NiO(100) at zero adsorbate coverage, etch step CF3I(g) → CF3 (near the surface, with no covalent bond to it) + I (on 2 Ni) (CF3I breaking its C-I bond), A = 1.38 nm² per surface cell / HSE06-D3(BJ)//r2SCAN+rVV10 (remark: not checked against measurements; a structure isn't fully relaxed; no Hubbard U) / intrinsic barrier from the adsorbed state: 1.79 eV / apparent activation barrier relative to the separated reactants: 1.19 eV / overall barrier (largest rise from any state to a later one): 1.79 eV
bare GaAs(110), etch step SOCl2(g) → Cl (on 1 Ga) + SOCl (on 1 As) (SOCl2 breaking its S-Cl bond), 1.35 nm² cell / rev-vdW-DF2//r2SCAN+rVV10 (remark: not checked against measurements; a lower path may exist) / ΔE‡ relative to the adsorbed reactants: 0.04 eV / transition state energy ETS referenced to the free reactants: -0.50 eV / reverse barrier height: 1.09 eV / overall energy barrier (largest rise from any state to a later one): 0.04 eV
otherwise H-covered 4H-SiC(11-20), reaction SiCl3CH3(g) → SiCl2CH3* + Cl* (dissociative adsorption; SiCl2CH3 goes to the C atom and Cl to the Si atom) at two bonded surface atoms (bare Si and bare C), 1.07 nm² cell / r2SCAN+rVV10 (remark: this method missed its lab check on barriers) / barrier height ΔE‡ referenced to the adsorbed reactant state: 0.52 eV / transition state energy ETS referenced to the non-interacting reactants: -0.14 eV / activation barrier for the reverse reaction: 1.30 eV / overall energy barrier (largest rise from any state to a subsequent one): 0.52 eV
amorphous SiO2 with 4.1 × 10¹⁴ OH groups/cm², reaction O-H* + O-SiMe(OMe)2* → (O)2SiMe(OMe)* + MeOH (later ligand exchange; following O-H* + SiMe(OMe)3 → O-SiMe(OMe)2* + MeOH; the grafted Si is bonded to one O of the surface), lateral cell size 1.45 nm² / HSE06-D3(BJ)//r2SCAN+rVV10 with a ωB97M-V cluster correction (remark: r2SCAN+rVV10 missed its lab check on barriers; one patch of a glass that a learned potential made) / Ea: 1.39 eV / reverse barrier from the adsorbed products: 1.03 eV
H-covered Ge(001)-2×1, reaction SiH2Cl2(g) + H* → SiHCl2* + H2(g) (exchange with a surface group; the two bonds swap partners) at a surface Sn atom next to Ge, lateral cell area of 2.56 nm² / r2SCAN+rVV10 (remark: not checked against measurements; a lower path may exist) / forward reaction barrier from the adsorbed state: 2.07 eV / relative energy of the transition state (zero = separated reactants): 1.80 eV / reverse barrier from the adsorbed products: 2.29 eV / maximum uphill energy along the full pathway through desorption, from any state to any later one: 2.07 eV
β-Si3N4(0001) terminated with 6.0 NH2 and 6.0 NH groups per nm², reaction N-H* + Fe(iPr-amd)2 → N-Fe(iPr-amd)* + HiPr-amd (first ligand exchange; iPr-amd = N,N'-diisopropylacetamidinato), lateral cell area of 1.50 nm² / ωB97M-V//r2SCAN+rVV10 (remark: r2SCAN+rVV10 missed its lab check on barriers) / forward reaction barrier from the adsorbed state: 0.52 eV / relative energy of the transition state (zero = separated reactants): -0.54 eV / reverse barrier (largest rise from a minimum to a saddle): 0.27 eV / maximum uphill energy along the full pathway through desorption, from any state to any later one: 1.25 eV
Si(100)-(2×1), with one Cl on each dimer atom, etch step (*Si)2(*SiCl)Si• + Cl2(g) → (*Si)2(*SiCl)SiCl + Cl(g) (the dangling bond taking Cl from Cl2), 1.18 nm² cell / rev-vdW-DF2//r2SCAN+rVV10 (remark: r2SCAN+rVV10 missed its lab check on barriers; a higher saddle may lie on the way; semilocal DFT tends to lower or remove radicals' barriers) / ΔE‡ relative to the adsorbed reactants: 0.07 eV
clean GaSb (110), reaction Sb(CH3)3(g) → Sb(CH3)2* + CH3* (dissociative adsorption; Sb(CH3)2 goes to the Sb atom and CH3 to the Ga atom) at two bonded surface atoms (bare Ga and bare Sb), lateral cell area of 1.58 nm² / HSE06-D3(BJ)//r2SCAN+rVV10 (remark: r2SCAN+rVV10 missed its lab check on barriers; a higher saddle may lie on the way) / forward reaction barrier from the adsorbed state: 2.04 eV / relative energy of the transition state (zero = separated reactants): 0.66 eV / activation energy of the reverse reaction: 2.38 eV
bare Ge(100), with buckled dimers (p(2×2)), reaction WF5* → WF4* + F* (further dissociation; following WF6 → WF5* + F*; the grafted W is bonded to one Ge of the surface), lateral cell area of 1.28 nm² / HSE06-D3(BJ)//r2SCAN+rVV10 (remark: not checked against measurements) / Ea: 0.81 eV / activation energy of the reverse reaction: 0.47 eV
β-ZrF4 (100) facet, ligand transfer F* + B(CH3)3 → CH3* + BF(CH3)2, which hands CH3 to a top Zr atom (originally bonded to 6 F), A = 1.54 nm² per surface cell / ωB97M-V//r2SCAN+rVV10 (remark: r2SCAN+rVV10 missed its lab check on barriers; a lower path may exist) / intrinsic barrier from the adsorbed state: 0.47 eV / apparent activation barrier relative to the separated reactants: 0.13 eV / reverse barrier from the adsorbed products: 0.25 eV / effective activation energy Ea,eff (largest uphill climb from any state to a later one, desorption included): 1.09 eV
Si0.5Ge0.5(100)(2×1) with two Cl per dimer (one on each atom), etch step (*Ge)(*Si)(*SiCl)GeCl + H(g) → (*Ge)(*Si)GeHCl + *SiCl• (H• breaking the Ge-Si dimer bond, from the Ge side), at a site with one Ge that starts bonded to Cl at 2.16, Si at 2.41, Si at 2.47 and Ge at 2.44 Å, whose 2.47 Å bond breaks, 1.22 nm² cell / r2SCAN+rVV10 (remark: this method missed its lab check on barriers; for an etchant aimed at that atom, though a free one may go elsewhere; no saddle was found; one random arrangement of the alloy; semilocal DFT tends to lower or remove radicals' barriers) / activation energy relative to the start of the reaction path: 0.00 eV
fluorinated wurtzite ZnO (10-10) surface with an F coverage of 11.9 nm⁻², ligand transfer F* + B(OCH3)3 → OCH3* + BF(OCH3)2, which hands OCH3 to a top Zn atom (originally bonded to 4 F and 1 O), A = 1.34 nm² per surface cell / ωB97M-V//r2SCAN+rVV10 (remark: r2SCAN+rVV10 missed its lab check on barriers; a higher saddle may lie on the way; a lower path may exist; the surface is metastable, as it has a lower form) / intrinsic barrier from the adsorbed state: 0.87 eV / effective activation energy Ea,eff (largest uphill climb from any state to a later one, desorption included): 1.27 eV
GaF3(01-12) at its fivefold site, ligand transfer F* + HCOOH → HCOO* + HF, which hands HCOO to a top Ga atom (originally bonded to 5 F), 2.01 nm² cell / ωB97M-V//r2SCAN+rVV10 (remark: r2SCAN+rVV10 missed its lab check on barriers; a lower path may exist) / intrinsic barrier from the adsorbed state: 1.33 eV / apparent activation barrier relative to the separated reactants: -0.57 eV / reverse barrier from the adsorbed products: 1.90 eV / effective activation energy Ea,eff (largest uphill climb from any state to a later one, desorption included): 1.33 eV
AlN(0001) with 3/4 ML F, relative to top-layer Al, etch step *AlF2 + *N + HF(g) + H2O(g) → *AlF2-F + *N-H + H2O(g) (HF splitting its H-F bond over AlF2 and N, with H2O as the proton's relay), 1.00 nm² slab model / HSE06-D3(BJ)//r2SCAN+rVV10 (remark: not checked against measurements; a barrierless path may exist; a higher saddle may lie on the way; a lower path may exist; the polar slab has an unscreened field; the saddle covers only a later part of the step) / ΔE‡ relative to the adsorbed reactants: 2.55 eV / transition state energy ETS referenced to the free reactants: -1.55 eV
hydroxylated hexagonal La2O3(0001), with 10.0 OH per nm², reaction O-H* + HfCp(NMe2)3 → O-Hf(C5H5)(NMe2)2* + HNMe2 (first ligand exchange), 1.20 nm² cell / RPBE//r2SCAN+rVV10 (remark: r2SCAN+rVV10 missed its lab check on barriers) / barrier height ΔE‡ referenced to the adsorbed reactant state: 0.14 eV / transition state energy ETS referenced to the non-interacting reactants: 1.50 eV / reverse barrier from the adsorbed products: 0.78 eV / maximum rise in energy from any state to a later one on the full reaction and desorption profile: 1.50 eV
fluorinated α-Al2O3(0001) with 15.3 F/nm², ligand transfer F* + Al(CH3)3 → CH3* + AlF(CH3)2, which hands CH3 to a top Al atom (originally bonded to 3 O and 3 F; already with 1 CH3 in place of as many F), A = 1.37 nm² per surface cell / HSE06-D3(BJ)//r2SCAN+rVV10 (remark: r2SCAN+rVV10 missed its lab check on barriers; a surface atom is also pulled from its site; other bonds change too) / intrinsic barrier from the adsorbed state: 2.18 eV / apparent activation barrier relative to the separated reactants: 1.65 eV / reverse barrier from the adsorbed products: 1.34 eV